Simulation summary

r2SCAN+rVV10 gives an unsupported (100) nanosheet comprising 8 cationic layers of t-ZrO2 (P42/nmc) (surface cell repeated 2 by 1, nothing adsorbed, indexed using cell edges of 3.6, 3.6 and 5.2 Å) (remark: not checked against measurements; it may have no barrier to the lower form; only metastable) an effective coordination number in cation layer 7, counted from the surface with the higher vacuum level of 6.3 and an effective coordination number in cation layer 8, counted from the surface with the higher vacuum level of 5.5.